When EtNH2 adsorbed on α-cristobalite SiO2(101) with 4.9 single silanols per nm² (coverage 0.61 per nm², intact) is calculated with RPBE-D3//r2SCAN+rVV10 (remark: the same calculation in r2SCAN+rVV10 missed its lab check), the adsorption energy (negative if bound) is -0.87 eV.